{"formula": "Ga vacancy with added 3 H near the interface of amorphous Al2O3 on β-Ga2O3(-201)", "case": "depth 2.3 Å in β-Ga2O3 (from interface 1)", "xc": "HISS", "remark": "one site in one model; not checked against measurements", "passivation reaction energy (negative if exothermic) exchanging atoms with H2 molecules (Fermi level at mid-gap of β-Ga2O3) [eV]": -8.64}